crystal, system, theory, remark, result
"OH-covered monoclinic HfO₂(1̄11) (2.3 terminal OH nm⁻², 2.3 bridging OH nm⁻²)", "band of the torsion of CH3 bonded to Si (one mode per cell) at the reacting site after the step O-H* + SiMe2(NMe2)2 → O-SiMe2(NMe2)* + HNMe2, 1.3 nm² supercell", r²SCAN+rVV10, "the product may have lower forms; less sure, as it couples to atoms that were held", share of the named motion in the band 66 %
(2×1)-reconstructed Si₀.₅Ge₀.₅(100) with each dimer atom capped by a single H, "surface Si atom (bonded to H, Si and Ge, and to N of the adsorbate; level with the adsorbate-free surface's top heavy atom) beside reacted Sn(NMe2)4 (split into C6H18N3Sn (on Ge) and C2H6N (on Si)), 0.82 nm⁻² coverage", HSE06 ΔSCF on r²SCAN+rVV10 geometries, "its lab check passed, but had no case like this; one random arrangement of the alloy; other products may be lower", "core-level Si 2p3/2 binding energy (from the vacuum level of the adsorbate-free surface, calibrated to one measured line) 104.53 eV; core-level Si 2p3/2 binding-energy shift (relative to the substrate's own line) 0.53 eV"